Calculated properties

[rVV10] TiSn3S6Te2 (space group P3m1), -4.5% uniaxial strain along [11-20], other dimensions held (remark: without LO-TO splitting): highest-frequency Γ mode without LO–TO splitting = 340 cm-1
[SOGGA11] half-Heusler TiPtGe, +2% uniaxial strain along [001] (remark: without LO-TO splitting): highest-frequency Γ mode without LO–TO splitting = 248 cm-1